Calculated properties

Compound  System  Theory  Remark  Result
bare Ru(0001) slab  surface Ru atom (bonded to H and 9 Ru; level with the adsorbate-free surface's top heavy atom; one of 3 alike) beside the adsorbed product of the step N2H4 → NHNH2* + H* (N2H4 dissociates at a bond to H), coverage = 0.99/nm2  r²SCAN ΔSCF on r²SCAN+rVV10 geometries  the product may have lower forms  core-level Ru 3d5/2 binding energy (from the Fermi level, calibrated to one measured line) 279.69 eV; core-level Ru 3d5/2 binding-energy shift (relative to the substrate's own line) -0.30 eV; initial-state part of the Ru 3d5/2 shift (relative to the substrate's own line) -0.23 eV; final-state (screening) part of the Ru 3d5/2 shift (relative to the substrate's own line) -0.07 eV
bare RuAl(110)  surface Ru atom (bonded to 6 Al and 4 Ru, and to P of the adsorbate; 0.1 Å above the adsorbate-free surface's top heavy atom) beside intact adsorbed PCl3, coverage 1.00 per nm²  PBEsol ΔSCF on r²SCAN+rVV10 geometries  its lab check passed, but had no case like this; its calibration, in a metal, may not carry over; at best metastable, as a reacted form is lower  core-level Ru 3d5/2 binding energy (from the Fermi level, calibrated to one measured line) 279.06 eV